Ag2ZnSnS4 in I-4, at 4 GPa
functional: PET-OMAD-S (machine-learned potential)
remark: without LO-TO splitting
top zone-centre optical mode: 359 cm^-1

Al3P2As in C222
functional: GFN1-xTB (tight binding)
atomic volume: 21 Å3/atom